First-principles data

NbTi₂MoS₈ (space group P6̄m2, #187), +1.6% uniaxial strain along [11-20] by r²SCAN -> density of states within about 0.4 eV of the Fermi level 0.339 states/eV per atom
Th₂P₂SeS (space group P2₁/m, #11), at 4 GPa by GGA-PBEsol -> density of states within about 0.4 eV of the Fermi level 0.300 states/eV per atom
ZrMnCu₂ (space group P4mm, #99), on the lattice of ZrTiCu2 by DFT-LDA -> density of states within about 0.4 eV of the Fermi level 1.027 states/eV per atom, spin polarisation near the Fermi level -25.31 %, largest spin moment on one atom 3.354 μB
BaSrHf₂Pd₄Bi₄ (space group R3m, #160) by GGA-PBEsol (remark: doubtful) -> density of states within about 0.4 eV of the Fermi level 0.254 states/eV per atom
K2W3O9 (space group P-3m1), -1.5% uniaxial strain along [11-20], other dimensions held by GGA-PBEsol -> density of states within about 0.4 eV of the Fermi level 0.161 states/eV per atom, energy relative to the unstrained cell 3.871 meV/atom, uniaxial stress, positive in tension -6.195 GPa
W2Re2S3Te5 (space group Pm) by GGA-PBE -> density of states within about 0.4 eV of the Fermi level 0.381 states/eV per atom
RuIr₂NiSi₈ (space group Cm, #8) by WC -> density of states within about 0.4 eV of the Fermi level 0.360 states/eV per atom
SnSiGe₈C₂ (space group Cm, #8), +1.6% biaxial strain in the (010) plane by GGA-PBEsol -> density of states within about 0.4 eV of the Fermi level 0.113 states/eV per atom, energy relative to the unstrained cell 5.510 meV/atom, mean in-plane stress, positive in tension 2.808 GPa